Simulation summary

crystal & case & method & remark & IR intensity increase ΔI per cell, as one line of the same peak height [km/mol] \\
\hline
hydroxylated (101) face of α-cristobalite SiO2 with 4.9 OH nm⁻² present as single silanols & gain peak (mostly the O-H stretch of OH bonded to Si) in the infrared difference spectrum (after less before, reacting groups only, field normal to the surface, 20 cm-1 line width) of the step O-H* + SiH2I2 → O-SiH2I* + HI, computational cell 1.6 nm² in area & r²SCAN+rVV10 & not checked against measurements; the product may have lower forms & 37 \\